Within DFT (PBEsol), the band of the O-H stretch of OH bonded to Si (2 modes per cell) at the reacting site before the step O-H* + SiMe3(NC4H8) → O-SiMe2(NC4H8)* + CH4 on amorphous SiO₂ with 4.1 OH/nm² (slab model with a cell area of 1.5 nm²) (remark: such values missed their lab check in r2SCAN+rVV10; one small patch, and a learned potential made the glass) is found to have an intensity-weighted harmonic frequency ΣI_iω_i/ΣI_i of 3741 cm^-1.

Within rev-vdW-DF2, the band of the twist of CH2 bonded to two C (mixed with the rock of CH3 bonded to C; bend of CH bonded to two C and Ru; one mode per cell) at the reacting site after the step N-H* + Ru(EtCp)(dmpd) → N-Ru(EtCp)* + Hdmpd (dmpd = 2,4-dimethylpentadienyl) on β-Si3N4(0001) with 6.0 NH2 and 6.0 NH per nm² (1.5 nm² cell) (remark: such values missed their lab check in r2SCAN+rVV10; the product may have lower forms) is found to have a harmonic frequency ω of 1242 cm^-1.

A carbon substitutional on oxygen in ferroelectric orthorhombic HfO₂ (charge +3, at a 4-fold site of O, C1 symmetry, local vibrational mode: the highest of 2) was studied in RPBE at r2SCAN's lattice (remark: its lab check passed, but had no case like this), where its harmonic frequency ω equals 1024 cm^-1.

Within rev-vdW-DF2, the band of the Si-C stretch of CH3 bonded to Si (mixed with the wag of SiH2 bonded to C and Ge; one mode per cell) at the reacting site after the step SiH3CH3(g) → SiH2CH3* + H* (at the two atoms of one dimer (bare Ge and bare Ge)) on clean Ge(001)-2×1 (2.6 nm² cell) (remark: the product may have lower forms) is found to have a harmonic frequency ω of 682 cm^-1.

Within DFT (PBEsol), the band of the Mo-O stretch of O bonded to Al and Mo (one mode per cell) at the reacting site before the step O-MoCl4* + H2O → O-MoCl3(OH)* + HCl (earlier: MoCl5 binds at O-H and loses Cl as HCl) on hydroxylated α-Al2O3(0001), with 15.3 bridging OH per nm² (1.4 nm² cell) (remark: such values missed their lab check in r2SCAN+rVV10) is found to have a harmonic frequency ω of 912 cm^-1.

Within r2SCAN meta-GGA, a beryllium–calcium defect pair (Beᵢ–Ca_Ga) in hexagonal GaN (charge +1, C1 but nearly Cs symmetry, local vibrational mode: the 3rd highest of 9 found about its light atoms, mostly of atoms other than the defect's Be) (remark: further local modes may be missing; may lie within the host's longitudinal optical band) is found to have a harmonic frequency ω of 756 cm^-1.